Simulation summary

Within MACE-MPA-0 (machine-learned potential), KRb₂MoSe₄ in I4̄2m is found to have a mean atomic volume of 35.6 Å³ per atom. Within GGA-PBEsol, Sn3Si2 in Imma is found to have a K0 of 55 GPa. VRh₂Ga in I4/mmm was studied in r²SCAN, where its a-axis length equals 3.972 Å, its c equals 6.886 Å, its volumetric mass density equals 9.982 g/cm³, its average nearest-neighbor distance ⟨dNN⟩ equals 2.628 Å and its minimum interatomic distance equals 2.628 Å. Within r²SCAN, Ni6Au2SnPb11 in Pm is found to have a heat of formation of 0.04 eV/atom. A substitutional Sn impurity at the C site (Sn_{C}) (site 6 of 8) in W₃Si₅C₈ in Pm (1/16 substitution) was studied in r²SCAN (remark: doubtful: the cells may differ in a second way, such as a distortion that only some of them made, so their differences needn't come from the stated change), where its substitution energy E_sub equals 3.69 eV. Se substituting for As (site 3 of 4) in InAl4PAs4 in R3m (1 in 16) was studied in GGA-PBEsol, where its substitution energy E_sub equals 0.24 eV. Within DFT-LDA, the (112̄0) facet of Mg₂Cd₃SSe₄ in R3m (8.4 Å slab) (remark: doubtful: it includes the strain energy of another functional's geometry) is found to have a surface energy per unit area of 0.47 J/m2. Within r²SCAN+D3(BJ), a neutral S vacancy (site 6 of 7) in W3VS7Se in P3m1 (36-atom cell) is found to have an electronic DOS in a window of about ±0.4 eV centered on the Fermi energy of 0.129 states/eV per atom, a spin polarization ratio near the Fermi energy of -43.00 %, a net μ_spin per cell of 2.799 μB and a highest spin moment of any atom of 0.929 μB. The (112̄0) facet of MgPb₂Sn₂S₅ in R3m (6.0 Å slab) was studied in HSE, where its surface energy per unit area equals 0.40 J/m2. In the lab, undoped ZnTe (sphalerite, F-43m) shows a band gap of 2.2 eV. Within vdW-DF-cx, a substitutional Zr impurity at the Zn site (Zr_{Zn}) in zinc telluride (ZnTe) in P6₄22 (1/12 substitution) (remark: doubtful: the moment doesn't fit the electron count, so bands are partly filled on this k-mesh) is found to have a calculated width of the largest electronic gap close to EF of 0.451 eV and a calculated E_LUMO − E_HOMO of 0.000 eV. Mg₃Ag₇Ga₂ in I4/mmm was studied in HLE17, where its electronic DOS in a window of about ±0.4 eV centered on the Fermi energy equals 0.263 states/eV per atom. TaV₃Pt₈Ni₄ in I222 was studied in PBEsol+DMFT, where its maximum PM-phase persistent d-shell moment equals 0.522 μB, its largest instantaneous d-electron local moment equals 1.960 μB and its quasiparticle mass enhancement equals 1.462. The (110) facet of MgInSnBi in P4mm (14.6 Å slab) was studied in DFT-LDA, where its workfunction equals 4.17 eV. Within MS1, a substitutional Zr impurity at the vanadium site (Zr_{V}) (next to 1 Rh and 13 V) in V₇Rh in I4/mmm (1/28 substitution) (remark: doubtful: it includes the strain energy of another functional's geometry) is found to have a substitution energy E_sub of 1.51 eV. A neutral Ga vacancy (site 2 of 2) in HgGa2Se3Te in P1 (35-atom cell) was studied in HSE, where its calculated width of the largest electronic gap close to EF equals 1.043 eV, its calculated E_LUMO − E_HOMO equals 1.043 eV, its net μ_spin per cell equals 1 μB and its highest spin moment of any atom equals 0.320 μB. Within HSE, the (100) facet of CaZrV₂O₈ in I4̄m2 (7.0 Å slab) is found to have a calculated band gap Eg of 4.40 eV. Within rVV10, Ac2SiBr2 in P-3m1 is found to have a heat of formation of -1.54 eV/atom. Within r²SCAN+rVV10, CoPTe in Pbca is found to have a heat of formation of -0.33 eV/atom. Within r²SCAN, a neutral He interstitial in ScNiF5 in C2/c (28-atom cell) (remark: not the ground state) is found to have a net μ_spin per cell of 8 μB and a highest spin moment of any atom of 1.763 μB. Within GGA-PBEsol, the (100) surface of TiV5 in Cmmm (6.5 Å film) is found to have a surface energy per unit area of 2.50 J/m2. Experiment gives Cd0.8Zn0.2Te (alloy, F-43m) an optical gap of 1.57 eV (300 K, transmission cut-on energy, optical transmission). Cd₄ZnTe₅ in I4̄ was studied in HSE, where its calculated band gap Eg equals 1.60 eV. Ba₂Ag₂NiO₂Se₂ in I4/mmm was studied in r²SCAN, where its electronic DOS in a window of about ±0.4 eV centered on the Fermi energy equals 0.166 states/eV per atom, its spin polarization ratio near the Fermi energy equals -70.63 % and its highest spin moment of any atom equals 1.518 μB. Within GGA-PBEsol, the (112̄0) facet of InGa₄Bi in P6/mmm (4.7 Å slab) (remark: doubtful) is found to have a workfunction of 4.35 eV. Within r²SCAN, ZrTi4VN6 in P1 is found to have an a-axis length of 3.032 Å, a cell parameter along the b axis of 6.057 Å and a c of 6.790 Å. A neutral Se vacancy in Pb2SnSe2Te in P-3m1 (24-atom cell, from the pure elements) was studied in PET-MAD-S 1.6 (machine-learned potential), where its defect formation enthalpy ΔHf equals 2.34 eV. Within DFT-LDA, a substitutional Pb impurity at the Sn site (Pb_{Sn}) in Fe₃SnC in Pm3̄m (1/8 substitution) is found to have an electronic DOS in a window of about ±0.4 eV centered on the Fermi energy of 1.225 states/eV per atom, a spin polarization ratio near the Fermi energy of -24.70 %, a net μ_spin per cell of 16.87 μB and a highest spin moment of any atom of 0.859 μB. The (100) surface of CaLa2Ni2 in Cmmm (8.3 Å film) was studied in MS-PBEl (remark: doubtful: the cells may differ in a second way, such as a distortion that only some of them made, so their differences needn't come from the stated change), where its workfunction equals 2.17 eV. Within vdW-DF3-opt1, BaBiSbB₂O₇ in R3 is found to have a hole eff. mass (directional harmonic avg.) of 1.258 mₑ. Within GGA-PBEsol, PdCuAsO in P4/nmm is found to have an elastic constant C33 of 101.4 GPa, an elastic constant C44 of 6.99 GPa, a Poisson's ratio from the Hill-averaged bulk and shear moduli of 0.423, a longitudinal sound velocity vl (polycrystalline) of 4.191 km/s, a vt (polycrystal) of 1.528 km/s and a Debye temperature from elastic constants of 203.9 K. The (101̄0) facet of D019 WIr₃ in P6₃/mmc (9.5 Å slab) was studied in DFT-LDA (remark: doubtful: it includes the strain energy of another functional's geometry), where its surface energy per unit area equals 3.84 J/m2. Neutral antisite Ti on the Ru sublattice (Ti_{Ru}) (next to 2 Al and 6 Ti) in Ti₂Ru₃RhAl₂ in Pmm2 (32-site supercell, all Δμ = 0 relative to the elemental phases) was studied in r²SCAN-L (remark: doubtful: it includes the strain energy of another functional's geometry), where its defect formation enthalpy ΔHf equals 1.78 eV. Hf2VSnSe8 in P2/m was studied in r²SCAN+D3(BJ) (remark: not the ground state), where its mean atomic volume equals 24.3 Å³ per atom.